Computed values

crystal  system  functional  remark  ¹⁷O isotropic hfcc [MHz]  principal ¹⁷O hyperfine coupling constant of smallest magnitude [MHz]  intermediate-magnitude principal value of the ¹⁷O hyperfine tensor [MHz]  largest-magnitude principal component of the oxygen-17 hyperfine interaction [MHz]
amorphous InGaZnO4  O atom (neighbours Ga at 1.81 Å (which has 4 O), Zn at 1.95 Å (4 O), In at 2.06 Å (4 O); 2.67 Å from the defect) at an O vacancy (charge +1; the missing O was bonded to 2 In and 1 Zn; nearest metals In at 1.9 Å, In at 1.9 Å, Zn at 2.9 Å, Zn at 3.4 Å and Ga at 3.6 Å)  LAK on r2SCAN geometries  not checked against measurements; a learned potential made the glass; this form is never the stable one in HSE06  -44.5  -31.6  -31.9  -70.1
amorphous In-Ga-Zn-O (In:Ga:Zn = 1:3:6)  O atom (neighbours Zn at 1.88 Å (which has 3 O), Zn at 1.89 Å (4 O), In at 2.04 Å (5 O); 2.84 Å from the defect) at an O vacancy (charge +1; the missing O was bonded to 4 Zn; nearest metals Zn at 1.8 Å, Zn at 2.1 Å, Zn at 2.7 Å, Zn at 2.8 Å and Ga at 3.5 Å)  HSE06 on r2SCAN geometries  not checked against measurements; a learned potential made the glass; this form is never the stable one in HSE06  -45.0  -38.4  -39.0  -57.6
a-In-Ga-O (cation ratio In:Ga = 1:5)  O atom (neighbours Ga at 1.89 Å (which has 4 O), Ga at 2.02 Å (4 O), Ga at 2.10 Å (6 O), In at 2.26 Å (5 O); 2.62 Å from the defect) at an O vacancy (charge +1; the missing O was bonded to 1 In and 2 Ga; nearest metals Ga at 1.9 Å, In at 2.2 Å, Ga at 2.4 Å, Ga at 3.4 Å and Ga at 3.7 Å)  LAK on r2SCAN geometries  not checked against measurements; a learned potential made the glass; this form is never the stable one in HSE06  -109  -94.0  -95.0  -138